Calculated properties

CsH3Sn in R3m; r²SCAN+rVV10; calculated minimum direct band gap 1.59 eV